Simulation summary

| Crystal | Space group | System | Functional | Density of states within about 0.2 eV of the Fermi energy [states/eV per atom] |
|---|---|---|---|---|
| ZrWHfC3 | P3m1 | on the lattice of ZrWTaC3 | GGA-PBE | 0.249 |